Q: What does MEAM (force field) give for TiNi5 (space group Cmmm)?
A: The V/N is 12 Å³/atom.